Computed values

PET-MAD-S 1.6 (machine-learned potential) run on monoclinic Ti6Si2CN2 (C2) finished: Debye temperature Θ_D from the average sound velocity = 644.3 K
SevenNet-0 (machine-learned potential) run on Cu2BiO3 (P21/c) finished: Debye temperature Θ_D from the average sound velocity = 233.3 K
MACE-MPA-0+D3(BJ) (machine-learned potential) run on orthorhombic Mg5BeNiO8 (Immm) finished: Debye temperature Θ_D from the average sound velocity = 742.4 K
hybrid DFT (HSE06) run on monoclinic FrK2AgAu2Bi2 (C2/m) finished: Debye temperature Θ_D from the average sound velocity = 114.4 K
DFT-PBEsol run on orthorhombic SrRh5P2 (Immm) finished: Debye temperature Θ_D from the average sound velocity = 378.0 K
hybrid DFT (HSE06) run on orthorhombic Ta2C (Pnma) finished: Debye temperature Θ_D from the average sound velocity = 465.0 K
DFT-PBEsol run on monoclinic NaAlSe2 (C2/m) finished: Debye temperature Θ_D from the average sound velocity = 155.8 K
DFT (r2SCAN) run on Rh3Pt (I4/mmm) finished: Debye temperature Θ_D from the average sound velocity = 430.6 K
DFT-PBEsol run on monoclinic In5P2As2Sb (Cm) finished: Debye temperature Θ_D from the average sound velocity = 245.7 K
MACE-MPA-0 (machine-learned potential) run on rhombohedral CsK3Ta3BiO12 (R-3m) finished: Debye temperature Θ_D from the average sound velocity = 502.8 K
hybrid DFT (HSE06) run on orthorhombic CsRb3Br4F4 (Amm2) finished: Debye temperature Θ_D from the average sound velocity = 145.0 K
DFT-PBEsol run on orthorhombic Sr3InAlSi2 (Imm2) finished: Debye temperature Θ_D from the average sound velocity = 304.8 K
SevenNet-0 (machine-learned potential) run on ScAlInGaO6 (R3) finished: Debye temperature Θ_D from the average sound velocity = 566.2 K
SevenNet-0 (machine-learned potential) run on rhombohedral Cd4Al3GaAs4S4 (R3m) finished: Debye temperature Θ_D from the average sound velocity = 236.2 K
DFT-PBEsol run on ZrTiPdIn (P4mm) finished: Debye temperature Θ_D from the average sound velocity = 298.0 K
PET-OMat-S (machine-learned potential) run on rhombohedral Cu4C4N4Se3S (R3m) finished: Debye temperature Θ_D from the average sound velocity = 276.7 K